r2SCAN+rVV10 gives a short-circuited TiN(111)/Hf$_{0.5}$Zr$_{0.5}$O$_{2}$(001)/TiN(111) capacitor with a polar Pca2_1 film and N-terminated electrodes (8 cation planes thick, ordered alloy, rock-salt TiN strained to fit the film, abrupt single-domain model, polarization counted from cubic fluorite, with 1 O added for each outermost cation at its top interface, polarized toward the top interface, at the interface that the polarization points toward) (remark: not checked against measurements; an electrode reconstructed; the film reconstructed here) a film–electrode spacing, measured from the outermost cations to the first electrode plane of 3.49 Å, an out-of-plane buckling of the electrode's atomic layer adjacent to the film of 1.32 Å, a σ$_{Bader}$ (electrode half next to the interface) of 6.67 e/nm², an average net charge on the film's outermost oxygen atoms from Bader analysis of -1.26 e and a largest outward offset of the film's O from its terminal cation layer of 3.74 Å.